DFT results

Cs10Mg7Zn3As10 (space group #21), species: Cs / r2SCAN+rVV10 / energy to give off solid Cs 1.09 eV per Cs atom / mass that the first step gives off as Cs 19.0 %